Q: What does r2SCAN give for Mg4PbS3Se2 (space group C2/m)?
A: The theoretical density is 4.474 g/cm3, the avg. NN distance rNN is 2.650 Å, the a is 12.87 Å, the lattice parameter b is 3.833 Å, the unit-cell parameter c is 9.616 Å and the β (conventional cell) is 119.1 deg.

Q: What does r2SCAN give for GaIn3N2Sb2 (space group C2/m)?
A: The theoretical density is 7.029 g/cm3, the avg. NN distance rNN is 2.459 Å, the a is 12.87 Å, the lattice parameter b is 3.635 Å, the unit-cell parameter c is 7.214 Å and the β (conventional cell) is 106.2 deg.

Task: estimate the HSE06 result for GaOsNbBe (space group F-43m).
Answer: theoretical density 10.86 g/cm3, avg. NN distance rNN 2.620 Å, a 6.050 Å and average distance from the Be site to its 8 nearest neighbors 2.620 Å

Task: estimate the r2SCAN result for IrCuSn4 (space group P4/mmm).
Answer: theoretical density 9.335 g/cm3, avg. NN distance rNN 2.764 Å, a 4.551 Å, unit-cell parameter c 6.274 Å and average distance from the Cu site to its 8 nearest neighbors 2.763 Å

Task: estimate the r2SCAN result for AuSc3 (space group Pm-3n).
Answer: theoretical density 6.608 g/cm3, avg. NN distance rNN 2.833 Å, a 5.504 Å and average distance from the Sc site to its 14 nearest neighbors 3.198 Å

Q: What does r2SCAN give for Sc4O (space group Pm-3m)?
A: The theoretical density is 3.421 g/cm3, the avg. NN distance rNN is 2.471 Å, the a is 4.564 Å and the mean first-shell distance at the Sc site is 2.912 Å.

Task: estimate the r2SCAN result for In4ScN5 (space group I-4m2).
Answer: theoretical density 6.183 g/cm3, avg. NN distance rNN 2.148 Å, a 3.531 Å, unit-cell parameter c 24.74 Å and average distance from the In site to its 4 nearest neighbors 2.168 Å

Q: What does r2SCAN give for Cr5Mo3 (space group P4/mmm)?
A: The theoretical density is 8.731 g/cm3, the avg. NN distance rNN is 2.549 Å, the a is 2.965 Å, the unit-cell parameter c is 11.85 Å and the average distance from the Mo site to its 8 nearest neighbors is 2.586 Å.